Computed values

1. Σ59 (3 3 10)[1-10] symmetric tilt grain boundary in bcc Mo: DFT-r2SCAN min. Mo-Mo interatomic distance, d_min 2.46 Å